the gas-phase reaction P(NEtMe)3 → P(NHMe)(NEtMe)2 + C2H4 | ωB97M(2)//PBE0-D3(BJ) (remark: not checked against measurements) | reaction enthalpy ΔH_r at T = 298 K 79.0 kJ mol⁻¹
the gas-phase silylation IrCp(CO)2 + SiH4 → Ir(SiH3)(CO)2 + CpH | PW6B95-D3(BJ)//ωB97X-D3(BJ) (remark: not checked against measurements) | enthalpy change of the reaction at 298 K 143.2 kJ mol⁻¹
gas-phase reaction SiBr3I → SiBr2I + Br | ωB97M-V//PBE0-D3(BJ) (remark: not checked against measurements) | reaction enthalpy Δ_rH at T = 298 K 355.1 kJ mol⁻¹
gas-phase reaction BCl2(NiPr2) → BCl2(NHiPr) + propene | PBE0-D3(BJ) (remark: not checked against measurements) | reaction enthalpy ΔH_r at T = 298 K 63.0 kJ mol⁻¹ | molar reaction entropy Δ_rS_m at 298 K and 1 bar 198 J/(mol K)
the gas-phase addition MoO2Cl2 + CH3OH → MoO(CH3O)(OH)Cl2 | CCSD(T)//ωB97X-D3(BJ) (remark: not checked against measurements) | enthalpy change of the reaction at 298 K -13.6 kJ mol⁻¹
gas-phase reaction AlH(N(CH3)2)2 → Al(N(CH3)2)2 + H | ωB97M(2)//PBE0-D3(BJ) (remark: not checked against measurements) | reaction enthalpy Δ_rH at T = 298 K 365.5 kJ mol⁻¹
gas-phase reaction RuBr3 + NH3 → RuBr2(NH2) + HBr | ωB97M-V//PBE0-D3(BJ) (remark: not checked against measurements; a ground state's spin is unsure) | reaction enthalpy ΔH_r at T = 298 K 46.6 kJ mol⁻¹ | ΔG (298 K, 1 bar) 51 kJ mol⁻¹ | ΔG (500 K, 1 bar) 52 kJ mol⁻¹ | ΔG (700 K, 1 bar) 52 kJ mol⁻¹
gas-phase reaction CH3C(O)NCH2 → CH3CO + CH2N | RPBE//PBE0-D3(BJ) (remark: not checked against measurements) | reaction enthalpy Δ_rH at T = 298 K 266.6 kJ mol⁻¹
gas-phase reaction Zr(OMe)3(OiPr) → Zr(OH)(OMe)3 + propene | ωB97M-V//PBE0-D3(BJ) (remark: not checked against measurements) | reaction enthalpy ΔH_r at T = 298 K 66.9 kJ mol⁻¹ | ΔG (298 K, 1 bar) 10 kJ mol⁻¹ | ΔG (500 K, 1 bar) -31 kJ mol⁻¹ | ΔG (700 K, 1 bar) -71 kJ mol⁻¹
gas-phase reaction AlH2(OtBu) → AlH2(OH) + Me2C=CH2 | CCSD(T)//PBE0-D3(BJ) (remark: not checked against measurements) | reaction enthalpy ΔH_r at T = 298 K 54.4 kJ mol⁻¹
gas-phase reaction GeCl3(StBu) → GeCl3(SH) + Me2C=CH2 | r2SCAN-D4//PBE0-D3(BJ) (remark: not checked against measurements) | reaction enthalpy ΔH_r at T = 298 K 83.0 kJ mol⁻¹
gas-phase reaction SiCl3OC(CH3)(CHC(CH3)(O)) → SiCl3OC(CH3)(CHC(CH2)(O)) + H | rev-vdW-DF2//PBE0-D3(BJ) (remark: not checked against measurements) | reaction enthalpy Δ_rH at T = 298 K 373.1 kJ mol⁻¹
gas-phase oxidative addition Ir(MeCp) + HI → IrH(MeCp)I | r2SCAN-D4//ωB97X-D3(BJ) (remark: the same calculation in ωB97M-V missed its lab check on transition metals' reaction enthalpies; strong spin-orbit coupling is left out) | enthalpy change of the reaction at 298 K -387.5 kJ mol⁻¹
gas-phase protolysis Ni(acac)2 + HCl → Ni(acac)Cl + Hacac, Hacac: acetylacetone (enol), acac: acetylacetonate | PBE0-D3(BJ)//ωB97X-D3(BJ) (remark: the same calculation in ωB97M-V missed its lab check on transition metals' reaction enthalpies; a ground state's spin is unsure) | enthalpy change of the reaction at 298 K 20.8 kJ mol⁻¹
gas-phase reaction Al(iPr-amd)(CH3)2 → Al(CH3)3 + CH3CH(CH3)NCNCH(CH3)CH3, iPr-amd: N,N'-diisopropylacetamidinate | ωB97M-V//PBE0-D3(BJ) (remark: not checked against measurements) | reaction enthalpy Δ_rH at T = 298 K 270.4 kJ mol⁻¹
gas-phase reaction cyclo[CH2CH2CH2CH2CH2CH2CHCH] → cyclo[CH2CH2CH2CHCHCH2CHCH] + H2 | r2SCAN+rVV10//PBE0-D3(BJ) (remark: not checked against measurements) | reaction enthalpy Δ_rH at T = 298 K 110.6 kJ mol⁻¹